amorphous InGaZnO4, 12 O atoms (those within 4 Å of the defect) at interstitial H (charge -1; as H on metal; nearest metals Zn at 1.8 Å, In at 2.0 Å, Ga at 2.8 Å, Ga at 3.1 Å and In at 3.2 Å)
functional: DFT-r2SCAN
remark: not checked against measurements; a learned potential made the glass; usually not the lowest form at this charge; without the cell's charged background, about 0.2 eV higher per unit of positive charge
mean initial-state chemical shift in O 1s binding energy with respect to the same sites in the defect-free host: 0.19 eV